Simulation summary

crystal, symmetry, method, mean bond length between the Sn site and its 5 nearest neighbours [Å]
Sn₂RuMgO₆, C2/m, GGA-PBEsol, 2.196